DFT results

| Formula | Symmetry | Functional | Result |
|---|---|---|---|
| Ti2MnAu2 | #139 | r2SCAN meta-GGA | cohesive energy Ec 4.22 eV/atom |
| NaTl4O2I | C2/c | r²SCAN+rVV10 | cohesive energy Ec 3.03 eV/atom |
| HB3O5 | #4 | r2SCAN meta-GGA | cohesive energy Ec 6.11 eV/atom |
| sodium trifluoromanganate (NaMnF3) | #146 | r2SCAN meta-GGA | cohesive energy Ec 4.31 eV/atom |
| CrWCl6 | #8 | r2SCAN meta-GGA | cohesive energy Ec 3.64 eV/atom |
| Na2RuNbO6 | #148 | r2SCAN meta-GGA | cohesive energy Ec 5.24 eV/atom |
| cesium trichlorogermanate (CsGeCl3) | #19 | r²SCAN+rVV10 | cohesive energy Ec 3.33 eV/atom |
| MgRu3B2 | P6/mmm | r2SCAN meta-GGA | cohesive energy Ec 5.65 eV/atom |
| TaNiOs2 | #62 | r2SCAN meta-GGA | cohesive energy Ec 7.42 eV/atom; DOS at the Fermi level 0.54 per eV per atom |
| NaNiH3 | #221 | r2SCAN meta-GGA | cohesive energy Ec 2.77 eV/atom |
| WRe2B6 | #63 | r2SCAN meta-GGA | cohesive energy Ec 7.10 eV/atom; DOS at the Fermi level 0.28 per eV per atom |
| HfTi2 | #191 | r2SCAN meta-GGA | cohesive energy Ec 5.25 eV/atom |
| Na6Si2O7 | P1 | r2SCAN meta-GGA | cohesive energy Ec 4.73 eV/atom |
| Ba13O | #148 | r2SCAN meta-GGA | cohesive energy Ec 2.41 eV/atom |
| La2Hf2Ta2N5 | R-3m | r2SCAN meta-GGA | cohesive energy Ec 7.00 eV/atom; DOS at the Fermi level 0.292 per eV per atom |
| WReNi2Ir2 | P21/m | r2SCAN meta-GGA | cohesive energy Ec 6.67 eV/atom; DOS at the Fermi level 0.60 per eV per atom |
| Na4Ir5Pd3B8 | P2 | r2SCAN meta-GGA | cohesive energy Ec 5.40 eV/atom; DOS at the Fermi level 0.229 per eV per atom |
| NaRuTeO6 | P2/c | r²SCAN+rVV10 | cohesive energy Ec 4.32 eV/atom |